Crystal	Space group	System	Method	Quadrupole splitting (Ir) [mm/s]	Field gradient Vzz (Ir) [×10²¹ V/m²]	Field gradient's asymmetry (Ir)
YRhIrB2	I-4m2	193Ir Mössbauer spectrum	r²SCAN	3.16	20.5	0.00